rev-vdW-DF2 run on the reaction Cu(cyclo[CCHCHCHCH])(P(CH3)3)* → Cu(P(CH3)3)* + cyclo[CCHCHCHCH]* on Cu(111) (remark: this method puts whole depositions too far uphill) finished: reaction energy at infinite separation of the adsorbed species = 0.83 eV
PBE0-D3(BJ) on r2SCAN+rVV10 geometries run on OSG network (SiCOH) of composition Si27C18O45H54 with 1.5 silicon atoms per CH3 group, reaction Si-O + H2O → Si-OH + H-O of one molecule with one Si-O bond, mean over 3 typical bonds (remark: the same calculation in r2SCAN+rVV10 missed its lab check on reaction energies; the glass is a bond-switching model) finished: net reaction energy E_rxn (reference: molecule in vacuum and empty glass matrix, negative values favorable) = 0.08 eV
HSE06-D3(BJ)//r2SCAN+rVV10 run on a-Si3N4 surface bearing 4.3 NH2 groups and 4.3 NH groups per nm², reaction Ru(chd)(CO)3 → Ru(chd)(CO)2* + CO (Ru(chd)(CO)3 = tricarbonyl(1,3-cyclohexadiene)ruthenium) at a full inhibitor layer of acetylacetone (enol) (bound by Hacac + NH2* → C5H7O2* + NH3; 3.4 per nm²), less one molecule per cell,, 1.16 nm² cell (remark: not checked against measurements; its edge-sharing tetrahedra may be unusually reactive; one patch of a glass that a learned potential made; the slab has a lower form) finished: reaction energy before product desorption, relative to the separated reactants = 1.76 eV, E(separated products) − E(separated reactants) = 1.56 eV
r2SCAN+rVV10 run on W (110), bare, reaction [C5H7O2]* + Mo(NtBu)2(NMe2)2 → NMe2* + [C5H7O2]Mo(NtBu)2(NMe2)* (Mo(NtBu)2(NMe2)2 = bis(tert-butylimido)bis(dimethylamido)molybdenum) at a full inhibitor layer of acetylacetone (enol) (bound by Hacac → C5H7O2* + ½ H2; 2.7 per nm²), 1.48 nm² cell (remark: not checked against measurements) finished: reaction energy before product desorption, relative to the separated reactants = 1.81 eV
optB88-vdW//rev-vdW-DF2 run on elementary step cyclo[CH(CH2CH3)CH2CH2CH2CH2]_ads → cyclo[C(CH2CH3)CH2CH2CH2CH2]_ads + H_ads at the Si-terminated CoSi2(111) surface (remark: not checked against measurements) finished: reaction energy at infinite separation of the adsorbed species = 0.14 eV
r2SCAN+rVV10//rev-vdW-DF2 run on *AlF3 → *AlF2 + *F over Ru(0001) (remark: this method puts whole depositions too far uphill) finished: reaction energy at infinite separation of the adsorbed species = 0.94 eV
rev-vdW-DF2 run on the reaction H2* + F* → HF* + H* on Mo(111) (remark: not checked against measurements) finished: reaction energy at infinite separation of the adsorbed species = 0.61 eV
RPBE//r2SCAN+rVV10 run on H-covered Si(001)-2×1, reaction Cl(g) + H* → HCl(g) (abstraction by a radical) at a surface Ge atom next to Si, 2.36 nm² cell (remark: not checked against measurements) finished: E(separated products) − E(separated reactants) = -1.47 eV, reaction energy ΔE, separated reactants → adsorbed products (before desorption) = -1.40 eV, ΔE_des of the gaseous product = -0.07 eV
r2SCAN+rVV10 run on amorphous WO3, OH coverage 4.1 nm⁻² (native WOx model), reaction O-H* + MoO2Cl2 → O-MoO2Cl* + HCl at a full inhibitor layer of ethanol (bound by EtOH + OH* → C2H5O* + H2O; 3.4 per nm²), less one molecule per cell,, 1.46 nm² cell (remark: not checked against measurements; one patch of a glass that a learned potential made) finished: reaction energy before product desorption, relative to the separated reactants = -0.44 eV, E(separated products) − E(separated reactants) = -0.01 eV
r2SCAN+rVV10//rev-vdW-DF2 run on the reaction MoOBr3* → MoOBr2* + Br* on Si-terminated tetragonal MoSi2(112) (remark: this method puts whole depositions too far uphill) finished: reaction energy at infinite separation of the adsorbed species = -0.62 eV
r2SCAN+rVV10//rev-vdW-DF2 run on Al(CH3)3Cl* → Al(CH3)2Cl* + CH3* on Al-terminated θ-CuAl2(001) (remark: this method puts whole depositions too far uphill) finished: reaction energy at infinite separation of the adsorbed species = -0.56 eV
optB88-vdW//rev-vdW-DF2 run on elementary step SiClF2* + * → SiF2* + Cl* on NbSi2(10-12) with Si termination (remark: not checked against measurements) finished: reaction energy at infinite separation of the adsorbed species = -0.24 eV